interstitial O near the interface of SiO2 on 4H-SiC(11-20), 1.0 Å into the amorphous SiO2 from interface 2, bonded to 2 Si at charge +2, bonded to 2 Si at charge -2
functional: HSE06 hybrid DFT
remark: one site in one model; includes a wider rearrangement of the stack; the defect moves or rebonds away from this site; its depth differs with its charge; this method missed its lab check
transition level above valence band of 4H-SiC (+2/+1): 1.94 eV
transition level below conduction band of 4H-SiC (+2/+1): 1.20 eV
transition level above valence band of amorphous SiO2 (+2/+1): 4.07 eV
transition level below conduction band of amorphous SiO2 (+2/+1): 3.40 eV
transition level above valence band of 4H-SiC (+1/0): 2.10 eV
transition level below conduction band of 4H-SiC (+1/0): 1.04 eV